DFT results

compound, space group, functional, magnetic moment [μ_B/atom]
ZrPdSb, P4/nmm, r²SCAN, 0.00
Ca(BH4)2, P42/m, r²SCAN, 0.00